[r2SCAN] Er5Tl3 in I4/mcm, No. 140: permittivity at 633 nm (ε1) = -4.7, permittivity at 633 nm (ε2) = 12